Q: What does HSE06 with independent particles, at 193 nm give for baddeleyite-type scandium oxyfluoride?
A: The 193 nm birefringence with the HSE06 hybrid functional (if the photon energy is less than the direct gap) is 0.368 and the real part of the refractive index at 193 nm from HSE06 bands (provided the direct gap exceeds the photon energy) is 2.21.